First-principles data

At the r2SCAN level, Eu2Mo3O12 [C2/c] (remark: the magnetic order is undecided) shows a maximum local magnetic moment of 5.96 μB, a volume magnetization μ0M of 0.59 T and a ferromagnetic stabilization energy relative to the lowest competing magnetic order of 1 meV per magnetic atom.

According to r2SCAN+rVV10, the (1-10) surface of La2AcWO6Cl3 [P21/m] has an ionization energy of 7.02 eV.

At the PBEsol level, Ti7S8 [Amm2] shows an E_f of -1.53 eV per atom.

According to r2SCAN, the Ta4Ag5O12(331) surface [F-43m] (remark: perhaps lowered by a distortion) has a surface energy of 0.68 J/m2.

At the r2SCAN level, the BeSrSi(10-13) surface [P6_3/mmc] shows a workfunction of 2.73 eV.

At the HSE06 level, TiZn12S13 [I-4] shows a ρ_calc of 3.94 g/cc and a decomposition energy ΔEd (compound minus competing phases) of 38 meV per atom.

According to LDA, rock-salt TiN [Fm-3m] has a net magnetic moment μ of 0.00 Bohr magnetons per atom.

According to HSE06, diselenium hexasulfide (Se2S6) [Fddd] has a theoretical bandgap of 2.67 eV.

At the r2SCAN+U level, TiMnO4 [P2_12_12] shows a ρ_calc of 4.76 g/cc and a decomposition energy ΔEd (compound minus competing phases) of 39 meV per atom.

According to r2SCAN, GaNi4Si7 [P-43m] has a ρ_calc of 5.27 g/cc, a decomposition energy ΔEd (compound minus competing phases) of -11 meV per atom, a cohesive energy Ec of 4.89 eV per atom and a D(EF) of 0.21 per eV per atom.

At the r2SCAN level, Co2Mg3F12 [P-42_1m] shows a maximum local magnetic moment of 3.04 μB, a volume magnetization μ0M of 0.00 T and a ferromagnetic stabilization energy relative to the lowest competing magnetic order of -46 meV per magnetic atom.

According to r2SCAN, a neutral holmium vacancy (V_{Ho}) in InIrHo [P-62m] (remark: 4f moments left out) has a vacancy-induced change in total magnetic moment of 0.00 μB.

At the r2SCAN level, a neutral oxygen vacancy (V_{O}) in Ti2MnO4 [Pnnm] shows a vacancy-induced change in total magnetic moment of 2 μB.

According to HSE06, Zr3HfSr2Ba2O12 [Pc] has a theoretical bandgap of 5.09 eV.

According to r2SCAN+U, CrMnCaO4 [Pc] has an E_f of -2.56 eV per atom.

According to r2SCAN, Sn2GeO6 [P21/c] has an ion-clamped dielectric constant (r²SCAN) of 4.20.